* ε-gallium(II) selenide, 2D form, layer number N = 1: LDA CBM depth below vacuum 4.20 eV; vs lab value: GaSe (phase not stated): electron affinity = 3.35 eV